DFT results

We ran LDA on the (110) surface of antifluorite Mg2Sn (space group Fm-3m) (11.9 Å film) (remark: doubtful) and found that its density of states within about 0.2 eV of the Fermi energy is 0.064 states/eV per atom.
We ran PBEsol on TaRuNiAl (space group P4mm) and found that its density of states within about 0.2 eV of the Fermi energy is 0.909 states/eV per atom and its average v_F is 3.004 10⁵ m/s.
We ran optB88-vdW on Ag2Cd (space group Immm) and found that its density of states within about 0.2 eV of the Fermi energy is 0.299 states/eV per atom and its average v_F is 13.12 10⁵ m/s.
We ran PBE+D3(BJ) on an isolated sheet of 2H-TaS2 (2 layers) and found that its density of states within about 0.2 eV of the Fermi energy is 0.745 states/eV per atom.